Computed values

Q: What does r2SCAN give for Pd6In2P (palladium indium phosphide) (P-62m, hexagonal)?
A: The absorption cross section per unit volume of a small sphere in water from 400 to 700 nm is 19 μm²/μm³ and the absorption cross section per unit volume of a small sphere in water from 700 to 1350 nm is 6.8 μm²/μm³.

Task: estimate the r2SCAN result for the Ti-Fe-Sn compound Ti3Fe2Sn3 (P-62m, hexagonal).
Answer: absorption cross section per unit volume of a small sphere in water from 400 to 700 nm 13 μm²/μm³ and absorption cross section per unit volume of a small sphere in water from 700 to 1350 nm 3.9 μm²/μm³